DFT results

Task: estimate the DFT (r2SCAN) result for Co on Al's site in YAG (Y3Al5O12) (Ia-3d) (on the 16a site with 6 O neighbours at a mean 1.92 Å) (remark: this charge state isn't settled).
Answer: nearest-neighbour Co–O distance, charge state +2 1.87 Å and off-center displacement of Co (charge state +2) 0.00 Å

Q: What does DFT (r2SCAN) give for the Co interstitial in zirconium orthosilicate (ZrSiO₄) (I4₁/amd) (remark: this charge state isn't settled)?
A: The nearest-neighbour Co–O distance, charge state +2 is 1.95 Å.

Q: What does DD-RSH-CAM give for the Co interstitial in rhombohedral BTO?
A: The nearest-neighbour Co–O distance, charge state +5 is 1.81 Å, the nearest-neighbour Co–O distance, charge state +3 is 1.81 Å, the nearest-neighbour Co–O distance, charge state +2 is 1.94 Å, the nearest-neighbour Co–O distance, charge state +1 is 1.94 Å and the nearest-neighbour Co–O distance, charge state -1 is 2.04 Å.